Calculated properties

At the PET-MAD-S 1.6+D3(BJ) (machine-learned potential) level, trigonal Hf4S7Se (P3m1) shows a second-order elastic constant C44 of 8.21 GPa and a Poisson's ratio (Hill) of 0.232.
At the RPBE level, monoclinic HfSnSi2O8 (P2) (remark: doubtful: it includes the strain energy of another functional's geometry) shows a heat of formation of -2.24 eV per atom.
According to LDA (VWN), tetragonal CdFeO2 (P4/mmm) has a DOS near E_F (about ±0.2 eV) of 0.558 states/eV per atom, a mean Fermi speed of 3.337 10⁵ m/s, a spin polarization ratio near the Fermi energy of -63.70 % and a largest local spin magnetic moment μ_spin of 2.780 μ_B.
At the PBEsol level, orthorhombic Re3Co5 (Pmm2) shows a DOS near E_F (about ±0.2 eV) of 0.996 states/eV per atom, a spin polarization ratio near the Fermi energy of -22.29 % and a largest local spin magnetic moment μ_spin of 1.328 μ_B.
At the GW (G0W0@PBE) level, trigonal CdHgZn2S4 (P3m1) shows a calculated direct band gap of 1.484 eV.
At the PBE level, hexagonal H4AsF (P6_3mc) (remark: doubtful) shows a volume per atom of 26.5 Å³ per atom.
At the r2SCAN level, tetragonal Zn5S4Se (I-4m2) shows a calculated bandgap energy of 2.44 eV.
At the PBEsol level, B20 manganese silicide (P2_13) (uniaxial ε_[110] = +2.4%, ε_⊥ = 0) shows a total magnetic moment per atom of 0.48 μ_B/atom. When unstrained MnSi (P213) is measured, the saturation moment per atom is 0.2 μB (magnetization measurement).